First-principles data

Formula, Space group, Method, Remark, ΔH_mix relative to ZnTe (F-43m) and ZnS (F-43m) [meV per atom]
Zn2TeS, P-4m2, r2SCAN, doubtful: it includes the strain energy of another functional's geometry, 67.98